Computed values

According to r²SCAN, orthorhombic HfZrGa (Fmmm) (T = 600 K) has a cubic forces at classical thermal displacements percent of harmonic of 19, a four phonon percent of heat carrying phonons scattering of 11 and a tunnelling percent of conductivity of 3.
At the r2SCAN+rVV10 level, cubic Rb$_{2}$SeCl$_{6}$ (Fm$\bar{3}$m) (T = 300 K) shows a cubic forces at classical thermal displacements percent of harmonic of 20, a four phonon percent of heat carrying phonons scattering of 26 and a tunnelling percent of conductivity of 21.